DFT results

When a (11-20)-oriented Cd4NaP3 surface (space group R-3m) (6.5 Å film) is calculated with TM (remark: doubtful: it includes the strain energy of another functional's geometry), the surface energy per unit area is 0.69 J m⁻².

When a (100)-oriented CdPb4S3Se2 surface (space group I4mm) (8.4 Å film) is calculated with TPSS (remark: doubtful: it includes the strain energy of another functional's geometry), the surface energy per unit area is 0.25 J m⁻².

We ran OFR2 on a (11-20)-oriented Al3CuPd2 surface (space group P-3m1) (8.5 Å film) (remark: doubtful: it includes the strain energy of another functional's geometry) and found that its surface energy per unit area is 1.29 J m⁻².

We ran DFT (LDA) on the (110) surface of YB6 (yttrium hexaboride) (space group Pm-3m) (14.4 Å film) (remark: doubtful: it includes the strain energy of another functional's geometry) and found that its surface energy per unit area is 3.18 J m⁻².

When a (001)-oriented PtSbAs surface (space group P21/c) (9.4 Å film) is calculated with DFT (r2SCAN), the surface energy per unit area is 0.84 J m⁻².

When a (010)-oriented Sn2In2Ag5 surface (space group P-1) (20.3 Å film) is calculated with DFT-PBEsol, the surface energy per unit area is 0.68 J m⁻².

When the (010) surface of RhSnTe (space group P21/c) (9.9 Å film) is calculated with HISS+SOC (remark: doubtful: it includes the strain energy of another functional's geometry), the surface energy per unit area is 1.18 J m⁻².

When the (100) surface of MgLa2 (space group Cmcm) (7.6 Å film) is calculated with DFT (r2SCAN), the surface energy per unit area is 0.82 J m⁻².

We ran hybrid DFT (HSE06) on the (100) surface of Li4IrO5 (space group I4/m) (9.9 Å film) (remark: doubtful: it includes the strain energy of another functional's geometry) and found that its surface energy per unit area is 1.32 J m⁻².

We ran MACE-MPA-0 (machine-learned potential) on a (100)-oriented ThCr2Si2-type Co2SrSi2 surface (space group I4/mmm) (5.8 Å film) and found that its surface energy per unit area is 1.46 J m⁻².

We ran PET-MAD-S 1.6 (machine-learned potential) on a (110)-oriented Au4RhY5 surface (space group P4/mmm) (5.0 Å film) and found that its surface energy per unit area is 1.04 J m⁻².

We ran DFT (r2SCAN) on a (110)-oriented Sn2Pb3Se2Te3 surface (space group C2/m) (8.3 Å film) and found that its surface energy per unit area is 0.32 J m⁻².

We ran DFT (LDA) on a (11-20)-oriented Au2InSb surface (space group P-6m2) (6.5 Å film) (remark: doubtful: it includes the strain energy of another functional's geometry) and found that its surface energy per unit area is 0.99 J m⁻².

When a (11-20)-oriented AlGa3P2Sb2 surface (space group P3m1) (4.1 Å film) is calculated with PET-OMAD-S (machine-learned potential), the surface energy per unit area is 0.48 J m⁻².

When a (110)-oriented SnCu2S2Se surface (space group Cmc21) (11.6 Å film) is calculated with optB86b-vdW (remark: doubtful: it includes the strain energy of another functional's geometry), the surface energy per unit area is 0.55 J m⁻².

We ran vdW-DF3-opt1 on a (101)-oriented Ga4V2Hf surface (space group I4/mmm) (16.0 Å film) (remark: doubtful: it includes the strain energy of another functional's geometry) and found that its surface energy per unit area is 1.74 J m⁻².